First-principles data

Compound & Case & Method & Remark & Result \\
\hline
Se on Si's site with added H near the interface of SiO2 on Si(001) & 3.7 Å into the Si from interface 1 & HSE06 & one site in one model & net spin moment (charge state 0) 1 μB; largest Hirshfeld spin of one atom, on Si (charge state 0) 0.21 μB \\
Si vacancy near the relaxed Si0.5Ge0.5(001)/SiO2 interface & depth in Si0.5Ge0.5 = 8.9 Å relative to interface 2, first-shell neighbours 2×Ge, 2×Si & HSE06 & one site in one model & net spin moment (charge state -1) 1 μB; shortest distance across the vacancy, Si-Ge (charge state -1) 3.14 Å; largest Hirshfeld spin of one atom, on Si (charge state -1) 0.27 μB \\
F at an O vacancy near the interface of SiO2 with the polar faces of 4H-SiC & in a-SiO2 3.1 Å from interface 1, the Si-face 4H-SiC(0001)/a-SiO2 interface & HSE06 & one site in one model & net spin moment (charge state 0) 1 μB; length of the F atom's shortest bond, to Si (charge state 0) 1.571 Å; intrinsic atomic orbital (IAO) charge of the F atom (charge state 0) -0.54 e; largest Hirshfeld spin of one atom, on Si (charge state 0) 0.65 μB \\
fluorine–nitrogen-vacancy complex in the vicinity of the Si(001)–Si3N4 interface & d_int = 0.3 Å (in a-Si3N4, from interface #1) & HSE06 & one site in one model; the defect moves or rebonds away from this site & net spin moment (charge state +1) 1 μB; length of the F atom's shortest bond, to Si (charge state +1) 1.586 Å; intrinsic atomic orbital (IAO) charge of the F atom (charge state +1) -0.52 e; largest Hirshfeld spin of one atom, on Si (charge state +1) 0.39 μB \\
W on Hf's site near the interface of monoclinic HfO2(001) on amorphous SiO2 & 1.1 Å into the monoclinic HfO2 from interface 2, at a site bonded to 7 O & HSE06 & one site in one model & net spin moment (charge state 0) 2 μB; length of the W atom's shortest bond, to O (charge state 0) 1.920 Å; intrinsic atomic orbital (IAO) charge of the W atom (charge state 0) 1.63 e; largest Hirshfeld spin of one atom, on W (charge state 0) 1.49 μB \\
an adatom of Al on free-standing monolayer antimonene (buckled honeycomb) & - & HSE06 & such sites, shapes and spins missed their lab check & net spin moment (charge +1) 0.0 μB; distance from the Al atom to its nearest neighbour, Sb (charge +1) 2.65 Å; Bader charge of the Al atom (charge +1) 1.62 e; net spin moment (charge 0) 1 μB; distance from the Al atom to its nearest neighbour, Sb (charge 0) 2.61 Å; Bader charge of the Al atom (charge 0) 1.64 e \\
near-interface V_Si decorated with H at the HfO2–Si(001) interface & at a depth of 3.1 Å in Si, measured from interface 1 between its upper (001) face and HfO2 & HSE06 & one site in one model & net spin moment (charge state -2) 1 μB; length of the H atom's shortest bond, to Si (charge state -2) 1.498 Å; intrinsic atomic orbital (IAO) charge of the H atom (charge state -2) -0.06 e; largest Hirshfeld spin of one atom, on Si (charge state -2) 0.24 μB \\
O vacancy with added H near the interface of SiO2 on the polar faces of GaN & 2.5 Å deep in a-SiO2 on Ga-face GaN (0001), interface 1 & HSE06 & one site in one model; the passivant doesn't stay bonded at the defect & net spin moment (charge state -1) 0.00 μB; length of the H atom's shortest bond, to Ga (charge state -1) 1.534 Å; intrinsic atomic orbital (IAO) charge of the H atom (charge state -1) -0.13 e \\
Ti on Mo's site beside a vacancy of Te in free-standing monolayer 2H-MoTe2 & - & HSE06 & such sites, shapes and spins missed their lab check & net spin moment (charge +2) 0.0 μB; distance from the Ti atom to its nearest neighbour, Te (charge +2) 2.62 Å; Bader charge of the Ti atom (charge +2) 1.43 e; net spin moment (charge +1) 1 μB \\
one Cl atom on free-standing graphene with a divacancy whose 4 rim atoms are replaced by N and O in turn & as landed & HSE06-D3(BJ) on r2SCAN+rVV10 geometries & - & net spin moment 1 μB \\
an O vacancy with added NH near the interface of orthorhombic Hf0.5Zr0.5O2(100) on amorphous Al2O3 & 0.0 Å into the amorphous Al2O3 from interface 1 & HSE06 & one site in one model; the passivant doesn't stay bonded at the defect & net spin moment (charge state +4) 0.00 μB \\
one Ne atom on free-standing monolayer 1H-MoS2 with a vacancy of one Mo and all its six S neighbours & at the TS for diffusion through the layer & RPBE-D3(0) on r2SCAN+rVV10 geometries & - & net spin moment 4 μB \\
V_O with added N near the a-Al2O3/a-InGaZn4O7 interface & d_int = 6.4 Å (in a-InGaZn4O7, from interface #1) & HSE06 & one site in one model & net spin moment (charge state +4) 1 μB; length of the N atom's shortest bond, to O (charge state +4) 1.320 Å; intrinsic atomic orbital (IAO) charge of the N atom (charge state +4) -0.02 e; largest Hirshfeld spin of one atom, on N (charge state +4) 0.57 μB \\
interstitial O near the interface of amorphous HfO2 on monolayer WS2 & 0.1 Å into the monolayer WS2 from interface 1, bonded to 1 S at charge 0, bonded to 1 H + 1 Hf at charge -2 & HSE06+D3(BJ) & one site in one model & net spin moment (charge state 0) 0.00 μB; length of the O atom's shortest bond, to S (charge state 0) 1.498 Å; intrinsic atomic orbital (IAO) charge of the O atom (charge state 0) -0.89 e \\
O vacancy with added N near the interface of SiO2 on the polar faces of Al0.25Ga0.75N & 1.0 Å inside a-SiO2, from interface 1, the metal face (0001) of Al0.25Ga0.75N against SiO2 & HSE06 & one site in one model & net spin moment (charge state 0) 1 μB; length of the N atom's shortest bond, to Si (charge state 0) 1.705 Å; intrinsic atomic orbital (IAO) charge of the N atom (charge state 0) -0.79 e; largest Hirshfeld spin of one atom, on N (charge state 0) 0.75 μB \\
an O vacancy near the interface of HfO2 on GaAs(110) & 0.8 Å into the amorphous HfO2 from interface 1, the upper (110) face of GaAs against HfO2, at a site bonded to 1 Ga + 2 Hf & HSE06 & one site in one model & net spin moment (charge state -2) 0.00 μB; shortest distance across the vacancy, Ga-Hf (charge state -2) 2.89 Å \\